First-principles data

We ran PBEsol on IrNi6Cu2Ag3 [Immm] and found that its mean distance from Ag to its 12 nearest neighbours is 2.601 Å.